Crystal	Space group	System	Method	Wavenumber of the lowest-lying optical phonon at the Brillouin zone centre (negative if imaginary) [cm^-1]
Ni4ReEr	No. 216	-	PET-OMat-S (machine-learned potential)	66.51
AgCu2Al	Fm-3m	-	PET-OMat-S (machine-learned potential)	137.4
BiTaK2O6	No. 225	-	DFT (PBE)	69.01
SnHf2GeO8	No. 71	external pressure of 10 GPa	DFT (PBEsol)	-30.22